The neutral oxygen interstitial in rhombohedral Sc₂PBi [#166] (pure-element reservoirs, 28-atom supercell) was studied in r2SCAN meta-GGA, where its defect formation energy equals -1.74 eV.
Within r2SCAN meta-GGA, monoclinic Pd₄TiHfO₁₂ [#12] (remark: doubtful) is found to have a hole mass (harmonic mean over directions) of 1.329 m_e.
Within DFT (PBEsol), orthorhombic HfCu₂Rb₂Te₄ [#21] is found to have a hole mass (harmonic mean over directions) of 0.657 m_e, a shear modulus (Hill average) of 15.22 GPa, a Young's modulus (Hill average) of 38.20 GPa, a Poisson's ratio (Hill average) of 0.255, a longitudinal speed of sound in a polycrystal of 2.785 km/s and a transverse speed of sound in a polycrystal of 1.596 km/s.
Within r2SCAN meta-GGA, tetragonal CuMoTiHf [#99] is found to have a density of states within about 0.2 eV of the Fermi level of 0.871 states/eV per atom and a mean Fermi velocity of 3.676 10⁵ m/s.
tetragonal AuKC₂(110) surface [#123] (film thickness 14.9 Å) was studied in HSE12, where its calculated band gap equals 3.10 eV.
Within DFT (PBEsol), hexagonal Ni₂PdCo(11-20) surface [#187] (film thickness 6.4 Å) is found to have a surface energy of 2.29 J/m².
Within SevenNet-l3i5 (machine-learned potential), rhombohedral Ni₆Ti₇(10-11) surface [#166] (film thickness 8.2 Å) is found to have a surface energy of 1.58 J/m².
A neutral missing silicon atom in tetragonal Ni₃Si [#139] (simulation box of 32 atoms) was studied in DFT (PBEsol) (remark: doubtful: the average over energy may be far from the value at the Fermi level itself, and can even change the other way), where its density of states within about 0.4 eV of the Fermi level equals 0.979 states/eV per atom.
Within MACE-MPA-0 (machine-learned potential), hexagonal Rh₅Cr [#189] is found to have a shear modulus (Hill average) of 125.4 GPa, a Young's modulus (Hill average) of 323.9 GPa, an elastic constant C11 of 484.4 GPa, an elastic constant C12 of 187.0 GPa, an elastic constant C13 of 154.1 GPa and an elastic constant C33 of 391.9 GPa.
Within r2SCAN meta-GGA, a neutral Ge vacancy (4-fold site) in Nb4Pt5Ge5 [P1] (28-atom cell) is found to have a calculated widest gap near the Fermi level of 0.501 eV and a calculated gap between filled and empty levels of 0.000 eV.
Substitutional sulfur on the nitrogen site (site 3 of 4) in monoclinic ZrHf₆N₇ [#12] (1 out of 21) was studied in r2SCAN+rVV10 (remark: doubtful: it includes the strain energy of another functional's geometry), where its substitution energy equals 2.63 eV.
orthorhombic Al₂BP₃(100) surface [#44] (film thickness 9.0 Å) was studied in DFT (PBEsol), where its surface energy equals 0.94 J/m².
A neutral missing platinum atom (site 5 of 5) in tetragonal Pt₁₄FeTi [#123] (simulation box of 32 atoms) was studied in DFT (PBEsol), where its density of states within about 0.4 eV of the Fermi level equals 1.034 states/eV per atom, its spin polarisation near the Fermi level equals -1.59 %, its net spin moment of the cell equals 8.574 μB and its largest spin moment on one atom equals 3.268 μB.
A neutral Se-on-Pb antisite (site 2 of 2) in Pb6SSe3Te2 [C2/m] (36-atom cell, from the pure elements) was studied in vdW-DF3-opt2 (remark: doubtful: it includes the strain energy of another functional's geometry), where its defect formation energy equals 1.86 eV.
A neutral missing oxygen atom (site 2 of 6) in angelellite (Fe₄As₂O₁₁) [#2] (simulation box of 34 atoms) was studied in DFT (PBEsol) (remark: not the ground state; doubtful: the moment doesn't fit the electron count, so bands are partly filled on this k-mesh), where its density of states within about 0.4 eV of the Fermi level equals 0.477 states/eV per atom, its spin polarisation near the Fermi level equals -42.45 %, its net spin moment of the cell equals 35.52 μB and its largest spin moment on one atom equals 3.778 μB.
CaIn2Ga2 [I4/mmm] was studied in DFT (PBEsol), where its lowest optical phonon at the zone centre (negative if imaginary) equals 21.86 cm⁻¹.
Within MACE-MPA-0 (machine-learned potential), monoclinic NbTaIn₂O₈ [#3] is found to have a transverse speed of sound in a polycrystal of 3.014 km/s and an elastic Debye temperature of 432.4 K.
Within rVV10, a neutral W-on-Nb antisite in TaNb2WSe8 [Imm2] (24-atom cell) (remark: doubtful: the cell's symmetry or starting geometry may have kept it from a lower structure) is found to have a density of states within about 0.4 eV of the Fermi level of 0.578 states/eV per atom.
tetragonal AlNaPo₂(101) surface [#140] (film thickness 5.3 Å) was studied in HSE06 hybrid DFT (remark: doubtful: it includes the strain energy of another functional's geometry), where its surface energy equals 0.13 J/m².
Neutral antisite gallium on the copper sublattice in monoclinic Ga₂CuInO₄ [#12] (simulation box of 32 atoms) was studied in r2SCAN meta-GGA, where its density of states within about 0.4 eV of the Fermi level equals 0.143 states/eV per atom.
Within vdW-DF-cx, tetragonal Al₅Co₄Ta [#123] is found to have a density of states within about 0.2 eV of the Fermi level of 0.490 states/eV per atom.
tetragonal ZnAg₄Au₅ [#123] was studied in r2SCAN meta-GGA, where its volume equals 17.0 Å³ per atom.
Within DFT (PBEsol), a neutral missing copper atom in cubic Cu₄PdNb [#216] (simulation box of 24 atoms) is found to have a density of states within about 0.4 eV of the Fermi level of 0.514 states/eV per atom.
Within HSE06 hybrid DFT, tetragonal AgSr₂(101) surface [#140] (film thickness 10.5 Å) is found to have a calculated band gap of 0.00 eV.